Simulation summary

LiFeF6 [P312] by GGA-PBEsol => K0 28 GPa
Na₂In₂SeTe₃ [C2] by GGA-PBEsol => K0 20 GPa
ScRhCuAu [Pmmm] by PET-MAD-S 1.6 (machine-learned potential) => K0 146 GPa
ordered Mg₁.₇₅Zn₀.₂₅Sn [P4̄3m] by SevenNet-0 (machine-learned potential) => K0 35 GPa
ordered AgBr₀.₇₅I₀.₂₅ [I4̄2m] by GGA-PBEsol => K0 36 GPa
Ba₂SrSiCl₂ [Immm] by rVV10 => K0 25 GPa
K₃RbAg₂Bi₂ [Pm] by GGA-PBEsol => K0 17 GPa
MgNiPd2 [P4/mmm] by PET-OMat-S (machine-learned potential) => K0 129 GPa
KAgTiF₆ [P312] by GGA-PBEsol => K0 23 GPa
BaCaPI [R3m] by PET-OMat-S+D3(BJ) (machine-learned potential) => K0 32 GPa
Ag₃BiSe₄ [P4̄3m] by GGA-PBEsol => K0 55 GPa
ordered Hf₁.₅Zr₀.₅In [P3̄m1] by GGA-PBEsol => K0 114 GPa
Mg₂Lu₃In [P3̄m1] by GGA-PBEsol => K0 55 GPa
MgCdSSe [P63mc] by GGA-PBEsol => K0 53 GPa
Au2MgZn [P4/mmm] by HSE => K0 103 GPa
ordered AlP₀.₈Sb₀.₂ [I4̄m2] by PET-OMAD-S (machine-learned potential) => K0 75 GPa